BaCuSb (P63/mmc): calculated and measured properties

Lattice constant a
- calculated, r2SCAN: 4.59 Å
- calculated, PBEsol: 4.545 Å
- lab: 4.614 Å (BeZrSi type)

Lattice constant c
- calculated, r2SCAN: 9.588 Å
- lab: 9.412 Å (BeZrSi type)